Simulation summary

With HSE, we obtain for RaBa2Br6 in I4/mmm, no. 139 a computed Eg^dir of 5.87 eV.